First-principles data

According to r2SCAN, a statistically disordered mixed crystal of TiSe0.062O1.938 (Pbca, No. 61) has a volume of 11.1 Å³/atom.